Computed values

The (001) surface plane of scheelite-type dysprosium vanadate (5.6 Å thick) was studied in PBEsol, where its E<sub>surf</sub> equals 0.67 J m-2.
The (110) surface of TiMoSi4 [C2/m] (10.1 Å film) was studied in rev-vdW-DF2 (remark: doubtful: it includes the strain energy of another functional's geometry), where its E<sub>surf</sub> equals 1.68 J m-2.
Within r2SCAN, the (10-10) surface of Hf2Pd3In [P-3m1] (12.0 Å film) is found to have an E<sub>surf</sub> of 1.61 J m-2.
The (100) surface plane of tetragonal CaFe<sub>2</sub>SiP [No. 107] (7.7 Å thick) was studied in PET-OMat-S (machine-learned potential), where its E<sub>surf</sub> equals 1.75 J m-2.
Within HSE06, the (010) surface plane of orthorhombic Au<sub>2</sub>Al [No. 36] (17.7 Å thick) (remark: doubtful: it includes the strain energy of another functional's geometry) is found to have an E<sub>surf</sub> of 1.19 J m-2.
Within r2SCAN, the (0001) surface plane of D024 TiNi<sub>3</sub> (10.3 Å thick) is found to have an E<sub>surf</sub> of 2.38 J m-2.
The (0001) surface of Mg4Zn3 [P63/m] (6.9 Å film) was studied in optPBE-vdW (remark: doubtful: it includes the strain energy of another functional's geometry), where its E<sub>surf</sub> equals 0.66 J m-2.
Within PBEsol, the (11-20) surface plane of hexagonal lithium peroxide (LiO) [No. 187] (7.8 Å thick) is found to have an E<sub>surf</sub> of 0.99 J m-2.
The (110) surface plane of tetragonal KAuC<sub>2</sub> [No. 123] (12.0 Å thick) was studied in HSE06, where its E<sub>surf</sub> equals 0.14 J m-2.
The (001) surface plane of orthorhombic HfCoSi<sub>2</sub> [No. 63] (3.9 Å thick) was studied in r2SCAN, where its E<sub>surf</sub> equals 1.69 J m-2.
Within PBEsol, the (100) surface of Nb2NiGe2 [C2/m] (12.8 Å film) is found to have an E<sub>surf</sub> of 2.02 J m-2.
The (001) surface plane of orthorhombic Nb<sub>2</sub>B<sub>3</sub> [No. 63] (9.3 Å thick) was studied in r2SCAN, where its E<sub>surf</sub> equals 3.11 J m-2.
Within PET-MAD-S 1.6 (machine-learned potential), the (110) surface plane of cubic Fr<sub>3</sub>Bi [No. 225] (6.6 Å thick) is found to have an E<sub>surf</sub> of 0.04 J m-2.
Within r2SCAN, the (110) surface of Zr4PtCu [P4/mmm] (4.6 Å film) is found to have an E<sub>surf</sub> of 1.75 J m-2.
Within r2SCAN, the (110) surface plane of tetragonal TiNi<sub>4</sub>Al<sub>5</sub> [No. 123] (6.0 Å thick) is found to have an E<sub>surf</sub> of 1.81 J m-2.
The (100) surface plane of monoclinic GaAl<sub>2</sub>N<sub>3</sub> [No. 12] (18.5 Å thick) was studied in HSE06, where its E<sub>surf</sub> equals 1.22 J m-2.
Within PBEsol, the (110) surface plane of tetragonal Rh<sub>5</sub>CoAl<sub>4</sub> [No. 123] (4.2 Å thick) is found to have an E<sub>surf</sub> of 2.25 J m-2.
Within PET-OMAD-S (machine-learned potential), the (001) surface of Ag4Al7 [C2/m] (13.1 Å film) is found to have an E<sub>surf</sub> of 1.03 J m-2.
The (100) surface plane of tetragonal Nb<sub>3</sub>Al<sub>2</sub> [No. 127] (17.4 Å thick) was studied in PBEsol, where its E<sub>surf</sub> equals 2.62 J m-2.
Within SevenNet-0+D3(BJ) (machine-learned potential), the (001) surface of orthorhombic LaYO3 [Pnma] (5.8 Å film) is found to have an E<sub>surf</sub> of 1.31 J m-2.
The (001) surface plane of tetragonal NiPt [No. 141] (7.6 Å thick) was studied in CHGNet 0.3.0 (machine-learned potential), where its E<sub>surf</sub> equals 1.43 J m-2.
The (110) surface plane of cubic TiVRuSn [No. 216] (8.9 Å thick) was studied in vdW-DF-cx (remark: doubtful: it includes the strain energy of another functional's geometry), where its E<sub>surf</sub> equals 2.18 J m-2.
Within HSE06, the (001) surface plane of tetragonal CaNi<sub>4</sub>Sn<sub>6</sub> [No. 121] (14.0 Å thick) (remark: doubtful: it includes the strain energy of another functional's geometry) is found to have an E<sub>surf</sub> of 0.52 J m-2.
Within PBEsol, the (10-10) surface of Mg6AuBi2 [P-62m] (13.2 Å film) is found to have an E<sub>surf</sub> of 0.51 J m-2.
Within MEAM (force field), the (100) surface plane of monoclinic Ti<sub>3</sub>Pd<sub>7</sub> [No. 12] (20.6 Å thick) is found to have an E<sub>surf</sub> of 2.56 J m-2.
The (101) surface of Fe8N [I4/mmm] (4.1 Å film) was studied in PBEsol, where its E<sub>surf</sub> equals 2.73 J m-2.
Within r2SCAN+D3(BJ), the (11-20) surface plane of trigonal Au<sub>3</sub>Ag<sub>2</sub>In<sub>4</sub> [No. 156] (9.0 Å thick) (remark: doubtful: it includes the strain energy of another functional's geometry) is found to have an E<sub>surf</sub> of 0.95 J m-2.
The (311) surface plane of cubic TaW [No. 227] (5.8 Å thick) was studied in PET-OMat-S (machine-learned potential), where its E<sub>surf</sub> equals 3.23 J m-2.
Within r2SCAN+rVV10+SOC, the (101) surface plane of tetragonal Ti<sub>3</sub>Ru<sub>2</sub>Pt [No. 123] (5.9 Å thick) is found to have an E<sub>surf</sub> of 2.87 J m-2.
Within r2SCAN+SOC, the (11-20) surface plane of rhombohedral SrAg<sub>2</sub>Zn [No. 166] (4.5 Å thick) is found to have an E<sub>surf</sub> of 0.72 J m-2.
The (001) surface plane of orthorhombic AgCu<sub>3</sub> [No. 74] (22.1 Å thick) was studied in HSE12s (remark: doubtful: it includes the strain energy of another functional's geometry), where its E<sub>surf</sub> equals 0.88 J m-2.
Within LDA, the (10-10) surface of Pb5CdS6 [P-3m1] (7.1 Å film) (remark: doubtful: it includes the strain energy of another functional's geometry) is found to have an E<sub>surf</sub> of 0.56 J m-2.